Calculated properties

When BaTi2GaO6 (Cm) is calculated with DFT (r2SCAN), the mean distance from the Ga site to its 6 nearest neighbours is 2.032 Å.
When BiIn2GaTe6 (Cm) is calculated with r2SCAN+D3(BJ), the mean distance from the Ga site to its 6 nearest neighbours is 3.113 Å.
When ordered In0.6Ga0.4N (C2/m) is calculated with DFT (r2SCAN), the mean distance from the Ga site to its 6 nearest neighbours is 2.186 Å.